Simulation summary

r2SCAN+rVV10 predicts that the etch step *Y + *OH + HF(g) + H2O(g) → *Y-F + H2O(g) + H2O(g) (HF turning OH into H2O, with H2O as the proton's relay) on hydroxylated bixbyite Y2O3(111), with 3.1 bridging OH per nm² (1.94 nm² cell) has an O–Y separation at the saddle point (longest of 3 bonds broken in the reaction) of 2.97 angstrom and a minimum possible magnitude of the TS imaginary frequency of 104 cm-1.